interstitial O near the interface of amorphous La2O3 on amorphous SiO2, 4.4 Å into the amorphous La2O3 from interface 1, bonded to 2 La + 1 Si at charge +2, bonded to 2 La + 1 Si at charge -2 by hybrid DFT (HSE06) (remark: one site in one model; a metastable level; includes a wider rearrangement of the stack; the defect moves or rebonds away from this site; not converged with the cell's size; its depth differs with its charge; this method missed its lab check) => thermodynamic transition level ε(+2/+1) relative to the valence band maximum of amorphous La$_{2}$O$_{3}$ 1.91 eV, conduction band minimum of amorphous La$_{2}$O$_{3}$ minus the (+2/+1) charge transition level 2.82 eV, thermodynamic transition level ε(+2/+1) relative to the valence band maximum of amorphous SiO$_{2}$ 3.98 eV, conduction band minimum of amorphous SiO$_{2}$ minus the (+2/+1) charge transition level 3.49 eV, thermodynamic transition level ε(+1/0) relative to the valence band maximum of amorphous La$_{2}$O$_{3}$ 0.72 eV, conduction band minimum of amorphous La$_{2}$O$_{3}$ minus the (+1/0) charge transition level 4.00 eV